Y3CF5 (space group P-62m); GGA-PBEsol; a-axis length 6.503 Å; cell length c 3.488 Å; density ρ 4.857 g cm⁻³; mean NN distance 2.258 Å